Simulation summary

Calculations on an isolated neutral C–Mg atom pair (lowest state found, head-on (180° c.m. scattering), c.m. energies) with scalar-relativistic LDA (remark: not checked against measurements) yield a distance of closest approach at 1000 eV of 0.2697 angstrom and a distance of closest approach at 3000 eV of 0.1468 angstrom.
With HISS, we obtain for the H-C pair (H_i–C_O) in monoclinic HfO2 (O site with 4 Hf ligands, mean bond length 2.20 Å, net spin moment 1 μB when the charge is 0 and 0 μB when it is -1, metastable geometry at charge 0) (remark: one charge is never the lowest (negative U); the host also self-traps holes; such barriers missed their lab check, and real ones can be far lower) a classical hole capture barrier at charge -1 from the configuration coordinate diagram of 1.21 eV and a Marcus barrier for hole capture in charge state -1 of 0.98 eV.
With HISS, we obtain for Y incorporated on the Si sublattice in zinc blende SiGe (ordered alloy, total magnetic moment 0 μB for q = +1 and 1 μB for q = 0) (remark: one vibration describes it poorly; such barriers missed their lab check, and real ones can be far lower) a classical hole capture barrier at charge 0 from the configuration coordinate diagram of 0.05 eV.
Calculations on vanadium on Mo's site beside O on S's site in free-standing monolayer 2H-MoS2 with dielectric-dependent range-separated hybrid r2SCAN (remark: such values missed their lab check) yield a charge-state transition level (+/0) referenced to the VBM of 0.14 eV, a charge-state transition level (+/0) under the CBM of 2.62 eV, a CTL (+1/0) w.r.t. vacuum of -6.52 eV, a charge-state transition level (0/-) referenced to the VBM of 1.16 eV, a charge-state transition level (0/-) under the CBM of 1.60 eV and a CTL (0/-1) w.r.t. vacuum of -5.50 eV.
With r2SCAN+rVV10//rev-vdW-DF2, we obtain for ring-opening reaction of cyclo[C(CH3)(O)CHCHCHCHCH]* to adsorbed CH3C(O)CHCHCHCHCH over Mo(110) (remark: the same calculation in rev-vdW-DF2 missed its lab check) an intrinsic activation energy of the surface step, from the adsorbed reactant of 0.45 eV.
Calculations on the reaction SnH4(g) → SnH3* + H* (dissociative adsorption) at two neighbouring rebonded atoms at a step's foot (bare Si and bare Si) on otherwise H-covered Si(001)-2×1 with rebonded SB steps (4.73 nm² cell) with r2SCAN+rVV10 yield a ZPE correction to the reaction energy, separated reactants → product of 0.07 eV.
Calculations on an O atom (bonded to 2 In and 1 Ga at 1.87 to 2.15 Å) in amorphous InGaZnO4 (cooled at 270 K/ps) (defect-free, quenched sample 7) with r2SCAN (remark: such values missed their lab check; a learned potential made the glass) yield a nuclear quadrupole coupling constant C_Q of ¹⁷O of 5.27 MHz and an electric field gradient asymmetry parameter of 0.64.
Calculations on the gas-phase reaction BMe2Et → BMe2 + Et with CCSD(T)//PBE0-D3(BJ) (remark: not checked against measurements) yield an enthalpy of bond dissociation at 298 K of 416.3 kJ/mol.